DFT results

DFT (r2SCAN) run on Gd2Os3Al intermetallic (space group P63/mmc) finished: magnetic moment = 2.12 Bohr magnetons per atom